Q: What does DFT-r2SCAN give for EuCl2 (Pnma, orthorhombic)?
A: The largest on-site spin moment is 6.931 μ_B.

Task: estimate the r2SCAN+rVV10 result for the trirutile Ta2VO6 (100) surface (t_film = 9.5 Å) (remark: not the ground state).
Answer: largest on-site spin moment 2.223 μ_B